DFT results

Formula & Space group & Case & Theory & Volume [Å³ per atom] \\
\hline
NbNi5 & F-43m & at 2 GPa & HSE06 & 11.4 \\
trigonal SnSiTe$_3$ & P$\bar{3}$1m & - & BEEF-vdW & 33.8 \\